Calculated properties

Task: estimate the vdW-DF-cx result for a neutral In vacancy defect (next to 4 P) in In4NP3 [Amm2, no. 38] (32 atoms per supercell, pure elements as reference) (remark: doubtful: it includes the strain energy of another functional's geometry).
Answer: defect formation energy 1.27 eV

Task: estimate the r2SCAN+rVV10 result for a neutral Ni-on-Al antisite defect (site 4 of 6) in Al6AgNiTi4 [Imm2, no. 44] (24 atoms per supercell, pure elements as reference) (remark: doubtful: it includes the strain energy of another functional's geometry).
Answer: defect formation energy 0.44 eV

Task: estimate the HSE06 result for a neutral Te vacancy defect (site 1 of 3) in MoW3Se2Te6 [P-6m2, no. 187] (36 atoms per supercell, pure elements as reference) (remark: doubtful: it includes the strain energy of another functional's geometry).
Answer: defect formation energy 2.65 eV

Q: What does PET-OMat-S (machine-learned potential) give for a neutral Si vacancy defect (site 3 of 5) in SnSi3 [P-4m2, no. 115] (tin-rich, 24 atoms/cell)?
A: The defect formation energy is 2.17 eV.

Q: What does r²SCAN give for a neutral O interstitial in SrScPO [Pmc21] (32-atom cell, from the pure elements)?
A: The defect formation energy is -2.67 eV.

Task: estimate the r²SCAN result for a neutral La vacancy defect in Sn2Pt4LaCa [P-6m2, no. 187] (32 atoms per supercell, pure elements as reference).
Answer: defect formation energy 4.48 eV

Task: estimate the PBEsol result for a neutral As-on-Ru antisite defect in Ru2MnAs [P4/mmm, no. 123] (32 atoms per supercell, pure elements as reference).
Answer: defect formation energy 1.95 eV

Task: estimate the PET-MAD-S 1.6 (machine-learned potential) result for a neutral Ta vacancy defect (8-fold site) in WTa8 [I4/mmm, no. 139] (tungsten-rich, 27 atoms/cell).
Answer: defect formation energy 2.64 eV

Task: estimate the PBEsol result for a neutral H interstitial in Sc4Pd2AgIn [R-3m] (32-atom cell, from the pure elements).
Answer: defect formation energy -0.33 eV

Q: What does PBEsol give for a neutral Ti vacancy defect (next to 8 Ge and 4 Ti) in Ti3HfGe4 [Pmmm, no. 47] (32 atoms per supercell, pure elements as reference)?
A: The defect formation energy is 2.09 eV.

Task: estimate the TM result for a neutral Zr vacancy defect (site 3 of 3) in Zr3S4Te2 [P3m1, no. 156] (36 atoms per supercell, pure elements as reference) (remark: doubtful: it includes the strain energy of another functional's geometry).
Answer: defect formation energy 4.78 eV

Task: estimate the vdW-DF-C09 result for a neutral O vacancy (site 3 of 4) in MgZrNb2O8 [P2] (48-atom cell, from the pure elements) (remark: doubtful: it includes the strain energy of another functional's geometry).
Answer: defect formation energy 7.14 eV

Q: What does r²SCAN give for a neutral Zn vacancy defect (4-fold site) in GaZn3Ba [I4mm, no. 107] (25 atoms per supercell, pure elements as reference)?
A: The defect formation energy is 0.60 eV.

Task: estimate the r2SCAN+D4 result for a neutral O vacancy defect (next to 3 Al and 1 Zn) in Al3InZn2O8 [R-3m, no. 166] (28 atoms per supercell, pure elements as reference).
Answer: defect formation energy 6.56 eV

Task: estimate the WC result for a neutral Al-on-P antisite defect (site 1 of 3) in Al2Ga6P3As5 [Pm, no. 6] (32 atoms per supercell, pure elements as reference) (remark: doubtful: it includes the strain energy of another functional's geometry).
Answer: defect formation energy 2.55 eV

Q: What does r²SCAN give for a neutral H interstitial in Ti4MoSi3 [Cmmm] (32-atom cell, from the pure elements)?
A: The defect formation energy is -0.36 eV.

Task: estimate the MACE-MPA-0 (machine-learned potential) result for a neutral Se vacancy (site 4 of 6) in Hf2Se3Te [P3m1] (36-atom cell, from the pure elements) (remark: doubtful: it includes the strain energy of another functional's geometry).
Answer: defect formation energy 3.19 eV

Task: estimate the mBEEF result for a neutral native S interstitial in Sc8C3NS3 [R-3m, no. 166] (30 atoms per supercell, pure elements as reference) (remark: doubtful: it includes the strain energy of another functional's geometry).
Answer: defect formation energy -4.24 eV

Q: What does HSE06 give for a neutral H interstitial defect in Zn3STe2 [P63mc, no. 186] (36 atoms per supercell, pure elements as reference)?
A: The defect formation energy is 1.60 eV.

Task: estimate the HSE06 result for a neutral vanadium-on-Te antisite defect in VCu3Se2Te2 [Cmm2, no. 35] (32 atoms per supercell, pure elements as reference) (remark: doubtful: it includes the strain energy of another functional's geometry).
Answer: defect formation energy 3.43 eV

Q: What does optB86b-vdW give for a neutral Au vacancy defect in Cu4AuHf [F-43m, no. 216] (24 atoms per supercell, pure elements as reference) (remark: doubtful: it includes the strain energy of another functional's geometry)?
A: The defect formation energy is 2.81 eV.

Q: What does PET-MAD-S 1.6 (machine-learned potential) give for a neutral K vacancy defect in ZnK2Po2 [Ibam, no. 72] (30 atoms per supercell, pure elements as reference)?
A: The defect formation energy is 2.57 eV.

Q: What does PBEsol give for a neutral Sc vacancy defect (next to 2 As, 3 Bi and 1 Sb) in Sc4AsSbBi2 [P2/m, no. 10] (32 atoms per supercell, pure elements as reference)?
A: The defect formation energy is 3.41 eV.

Task: estimate the MS-PBEl result for a neutral Y-on-Mg antisite (site 2 of 3) in CaMg5Y4 [P4/mmm] (40-atom cell, from the pure elements) (remark: doubtful: it includes the strain energy of another functional's geometry).
Answer: defect formation energy 0.98 eV